formula; space group; system; functional; remark; work function [eV]
L12 CrPt3 (111) surface; -; 6.7 Å thin film; PBEsol; -; 5.4
ordered Sn0.25Ge0.75 (010) surface; Imm2; 13.7 Å film with H-terminated surfaces; r²SCAN; -; 4.3
Ti4Pd4Au3 (001) surface; I4/mmm; 15.7 Å thin film; r²SCAN; -; 4.9
TiPd3; I4/mmm; (100) surface, 9.7 Å film; LDA; -; 4.6
Cs2TlMnCl6; -; (110)-oriented film, film thickness ~8 Å, plane indexed on the ordered lattice, I replacing the outermost Cl atoms; PBEsol; -; 5.2
PdAuAl4; -; (101)-oriented film, ~14 Å slab cut parallel to {111} of the cubic parent structure, with Sn occupying the outermost Al sites; r²SCAN; -; 4.4
Hf5MnFe4 (110) surface; P4/mmm; 4.4 Å thin film; PBEsol; -; 4.0
V2WSi2; P4/mbm; (100) surface, 9.7 Å film; r²SCAN+SOC; -; 4.7
Y5P4S; -; (100)-oriented film, ~9 Å slab cut parallel to {310} of the cubic parent structure, with In occupying the outermost Y sites; HSE06; doubtful; 4.4
VIrCuGa (110) surface; F-43m; 18.9 Å thin film; r²SCAN; doubtful: the cells may be in different spin or electronic states, so their differences needn't come from the stated change; 4.8
CaNi2Ga2; I4/mmm; (100) surface, 8.1 Å film; rMS-RPBEl; -; 3.7
Co2Pd2Ni (11-20) surface; R3m; 3.9 Å thin film; HSE06; doubtful: the run may have ended in a false, metastable or unconverged electronic or spin state; 4.3
Fe2PtPd; P4/mmm; (110) surface, 9.5 Å film; r²SCAN; -; 4.7
Sr2Pb; Pnma; (010) surface, 10.9 Å film; PBEsol; doubtful; 2.8
LaPt4CuGa2 (11-20) surface; R-3m; 10.6 Å thin film; r²SCAN; -; 4.5
V2MoPd (110) surface; P4/mmm; 4.3 Å thin film; vdW-DF3-opt2; -; 4.7
ordered Ba0.5Ca0.5ZnGe (11-20) surface; P-3m1; 8.7 Å thin film; SOGGA; -; 3.1
MgFe6Ge4; -; (0001)-oriented film, film thickness ~13 Å, plane indexed on the ordered lattice, Sn replacing the outermost Ge atoms; HSE06; doubtful; 4.5
Au5Cu (010) surface; Cmmm; 12.2 Å thin film; SOGGA; -; 5.0
La3Bi2Se; -; (10-10) film, about 12 Å thick (on the ordered crystal's own axes); r²SCAN; -; 3.1
Hf2Ni2Ga; -; (101)-oriented film, film thickness ~12 Å, plane indexed on the ordered lattice, Pt replacing the outermost Ni atoms; HSEsol; -; 3.7
ScZrPtPd (110) surface; F-43m; 7.0 Å thin film; HSE06; doubtful; 3.6
YScIrNi; F-43m; (110) surface, 11.6 Å film; rev-vdW-DF2; -; 3.7
CaPtAl (100) surface; P4/nmm; 10.5 Å thin film; r²SCAN; -; 3.5